We ran DFT (PBEsol) on V8GaC4 (space group P-1) and found that its DOS near EF (about ±0.4 eV) is 0.691 states/eV per atom. We ran HSEsol+SOC on neutral Vac_Ge in Ba3Zn4Ge2 (space group C2/m) (27-atom host supercell) (remark: doubtful: the average over energy may be far from the value at the Fermi level itself, and can even change the other way) and found that its DOS near EF (about ±0.4 eV) is 0.517 states/eV per atom. When neutral Vac_C (site 1 of 2) in Hf8C3N3 (space group P-1) (28-atom host supercell) is calculated with MS1, the DOS near EF (about ±0.4 eV) is 0.447 states/eV per atom. We ran r²SCAN+SOC on Zn substituting for Si in CaLa2Si2 (space group P4/mbm) (1 in 12) and found that its DOS near EF (about ±0.4 eV) is 0.534 states/eV per atom. When Ti4NiAg (space group P4/mmm) is calculated with optPBE-vdW, the DOS near EF (about ±0.4 eV) is 0.816 states/eV per atom. We ran DFT (PBEsol) on neutral Vac_Al in Hf4AlC2Se (space group P-6m2) (32-atom host supercell) and found that its DOS near EF (about ±0.4 eV) is 0.323 states/eV per atom. When As_Ge in Ca3IrIn3Ge2 (space group P31m) (substitution level 1/6) is calculated with DFT (PBEsol), the DOS near EF (about ±0.4 eV) is 0.496 states/eV per atom. When Lu_Ti in cubic Laves phase TiCr2 (substitution level 1/8) is calculated with DFT (LDA), the DOS near EF (about ±0.4 eV) is 0.810 states/eV per atom.